WO3 (space group Pm-3m), +2% uniaxial strain along [001], other dimensions held by rev-vdW-DF2 -> total energy per atom referenced to zero strain 10.13 meV atom⁻¹, stress along the uniaxial loading direction (positive for tension) 11.38 GPa
Ge2SiN4 (space group I-42d, No. 122), (001) in-plane biaxial strain of -3.6%, no out-of-plane cell relaxation by GGA-PBEsol -> total energy per atom referenced to zero strain 44.01 meV atom⁻¹, average in-plane stress (tensile positive) -17.96 GPa
Cu2InScO4 (space group P-31m, No. 162), uniaxially strained by +1.5% along [0001] by CHGNet 0.3.0+D3(BJ) (machine-learned potential) -> total energy per atom referenced to zero strain 1.903 meV atom⁻¹, stress along the uniaxial loading direction (positive for tension) 3.075 GPa
Pt4TiSi3 (space group Pm), -0.8% biaxial strain in the (010) plane by MACE-MPA-0 (machine-learned potential) -> total energy per atom referenced to zero strain 0.498 meV atom⁻¹, average in-plane stress (tensile positive) -0.640 GPa
Al2NP (space group R3m, No. 160), (0001)-plane biaxial strain: +2.4% by PET-OMat-S+D3(BJ) (machine-learned potential) -> total energy per atom referenced to zero strain 10.42 meV atom⁻¹, average in-plane stress (tensile positive) 4.456 GPa
MnPt2CoB2 (space group Cm), +1.2% biaxial strain in the (001) plane by SevenNet-l3i5 (machine-learned potential) -> total energy per atom referenced to zero strain 3.183 meV atom⁻¹, average in-plane stress (tensile positive) 3.728 GPa
tetragonal bismuthyl bromide, (001)-plane biaxial strain: +2.4% by MACE-MPA-0+D3(BJ) (machine-learned potential) -> total energy per atom referenced to zero strain 10.47 meV atom⁻¹, average in-plane stress (tensile positive) 3.310 GPa
MgZn3O4 (space group P3m1, No. 156), (0001) in-plane biaxial strain of +2.4%, no out-of-plane cell relaxation by rigid-ion Morse (force field) -> total energy per atom referenced to zero strain 13.19 meV atom⁻¹, average in-plane stress (tensile positive) 7.062 GPa
rutile (titania), uniaxially strained by +1% along [001] by GFN1-xTB (tight binding) -> total energy per atom referenced to zero strain 0.721 meV atom⁻¹, stress along the uniaxial loading direction (positive for tension) 2.438 GPa
As4S3Se3, sheet, +1% biaxial strain in its plane by PET-OMat-S (machine-learned potential) -> total energy per atom referenced to zero strain 0.900 meV atom⁻¹, average in-plane stress σ2D (+ tensile, − compressive) 0.395 N/m
MgAg6Cl8 (space group Fm-3m, No. 225), (110)-plane biaxial strain: +0.8% by GGA-PBEsol -> total energy per atom referenced to zero strain 0.301 meV atom⁻¹, average in-plane stress (tensile positive) 0.292 GPa
WMoN2 (space group Imm2), +2.4% uniaxial strain along [010], other dimensions held by MACE-MPA-0 (machine-learned potential) -> total energy per atom referenced to zero strain 16.04 meV atom⁻¹, stress along the uniaxial loading direction (positive for tension) 21.16 GPa
beta-Ag2Te (space group P21/c), -4.5% biaxial strain in the (010) plane by MACE-MPA-0 (machine-learned potential) -> total energy per atom referenced to zero strain 26.91 meV atom⁻¹, average in-plane stress (tensile positive) -4.256 GPa
GeSb2SeTe3, two-dimensional structure, +1% uniaxial strain along the shortest lattice vector by GGA-PBE -> total energy per atom referenced to zero strain 0.492 meV atom⁻¹, uniaxial membrane stress (negative in compression) 0.750 N/m
B2 nickel monoaluminide (space group Pm-3m, No. 221), (001)-plane biaxial strain: -1.5% by GGA-PBEsol (remark: doubtful) -> total energy per atom referenced to zero strain 1.905 meV atom⁻¹
MgZn4S5 (space group R3m), +1% biaxial strain in the (0001) plane by GGA-PBE -> total energy per atom referenced to zero strain 1.495 meV atom⁻¹, average in-plane stress (tensile positive) 1.296 GPa
Hf2ZrSiO8 (space group I-4m2, No. 119), (001)-plane biaxial strain: -1.5% by PET-OMat-S (machine-learned potential) -> total energy per atom referenced to zero strain 6.184 meV atom⁻¹, average in-plane stress (tensile positive) -5.458 GPa
Ba3Al2TiO8 (space group Cm, No. 8), (001)-plane biaxial strain: -1% by MACE-MPA-0 (machine-learned potential) -> total energy per atom referenced to zero strain 1.162 meV atom⁻¹, average in-plane stress (tensile positive) -1.201 GPa
Cu2InGaO4 (space group P-3m1, No. 164), (0001)-plane biaxial strain: -1.2% by MACE-MPA-0 (machine-learned potential) -> total energy per atom referenced to zero strain 2.519 meV atom⁻¹, average in-plane stress (tensile positive) -2.607 GPa
O3-NaScO2 (space group R-3m), +3% biaxial strain in the (0001) plane by GGA-PBE -> total energy per atom referenced to zero strain 19.22 meV atom⁻¹, average in-plane stress (tensile positive) 8.369 GPa
Ru5Pt (space group Pmmn, No. 59), (001) in-plane biaxial strain of +1.5%, no out-of-plane cell relaxation by MACE-MPA-0 (machine-learned potential) -> total energy per atom referenced to zero strain 15.02 meV atom⁻¹, average in-plane stress (tensile positive) 10.91 GPa
In3GaN4 (space group P6_3mc, No. 186), (10-10)-plane biaxial strain: +2% by GFN1-xTB (tight binding) -> total energy per atom referenced to zero strain 5.666 meV atom⁻¹, average in-plane stress (tensile positive) 2.781 GPa
α-zirconium (space group P6_3/mmc, No. 194), (10-10)-plane biaxial strain: +1.5% by EAM (force field) -> total energy per atom referenced to zero strain 4.940 meV atom⁻¹, average in-plane stress (tensile positive) 2.247 GPa
NbMo3 (space group Cmmm, No. 65), uniaxially strained by +1% along [010] by PET-OMat-S (machine-learned potential) -> total energy per atom referenced to zero strain 1.122 meV atom⁻¹, stress along the uniaxial loading direction (positive for tension) 2.193 GPa